DFT results

1. monoclinic HfO2 (P21/c), Al on Hf's site next to Lu on Hf's site: PBE0 (remark: the host may rearrange around Al_Hf–Lu_Hf(0)) pair binding energy (isolated defects minus complex) for (Al_Hf-Lu_Hf)[0] formed from Al_Hf[0] + Lu_Hf[0] 1.24 eV